[DFT-PBEsol] Ni2ZnHgGa2 (Pmmm), 1 + 1 superlattice: heat of formation = -0.18 eV/atom
[PET-OMat-S (machine-learned potential)] ordered NiZr₀.₅Ti₀.₅ (P1̄, triclinic), m/n superlattice, m = 4, n = 4: heat of formation = -0.41 eV/atom
[DFT-r2SCAN] Mn₂Pd₄SiGe (Amm2, orthorhombic), m/n superlattice, m = 1, n = 1 (remark: doubtful: it includes the strain energy of another functional's geometry): heat of formation = -0.52 eV/atom
[DFT-r2SCAN] TiS₂ (I4̄2d, tetragonal): heat of formation = -1.26 eV/atom; vs measured: TiS2 (α, P-3m1): formation enthalpy = -97.3 kcal/mol (298 K)
[DFT-r2SCAN] TiNi2Pt2 (P2/m), 1 + 1 superlattice: heat of formation = -0.25 eV/atom
[SevenNet-l3i5 (machine-learned potential)] Zn₂VS₄ (I4̄, tetragonal): heat of formation = -0.70 eV/atom
[DFT-r2SCAN] VWBC (Pmm2), 2 + 2 superlattice: heat of formation = -0.22 eV/atom
[optB86b-vdW] CaUSi₄ (I4̄m2, tetragonal), m/n superlattice, m = 1, n = 1 (remark: doubtful: it includes the strain energy of another functional's geometry): heat of formation = -0.30 eV/atom
[MACE-MPA-0+D3(BJ) (machine-learned potential)] Th2SnPbS6 (P-1), 2 + 2 superlattice: heat of formation = -1.49 eV/atom
[DFT-HSE06] TiTaBi (P4/nmm, tetragonal): heat of formation = 0.03 eV/atom
[MACE-MPA-0 (machine-learned potential)] Cu2SiGeAs2S2 (R3m), 1 + 1 superlattice: heat of formation = -0.26 eV/atom
[OFR2] VMoWSi3C6 (P3m1), 2 + 2 superlattice (remark: doubtful: it includes the strain energy of another functional's geometry): heat of formation = 0.13 eV/atom